Calculations on P on Ta's site at the 1/2⟨111⟩ screw dislocation in Ta [Im-3m] (Burgers vector 1/2⟨111⟩, line along ⟨111⟩, one defect per 8.5 Å of line) with DFT-PBEsol yield a dNN(P) in the bulk of 2.74 Å and a Löwdin partial charge of P in bulk material of -0.18 e.
With DFT-PBEsol, we obtain for substitutional P on the W site at the 1/2⟨111⟩ screw dislocation in W [Im3̄m] (Burgers vector 1/2⟨111⟩, line along ⟨111⟩, one defect per 8.2 Å of line) a nearest-neighbor distance of P at the dislocation core of 2.58 Å, a Löwdin Q(P), core site of -0.14 e, a distance of the lowest-energy site from the dislocation core centre of 1.6 Å and an excess Voronoi volume of the lowest-energy site, evaluated in the undecorated dislocation core of 3.4 %.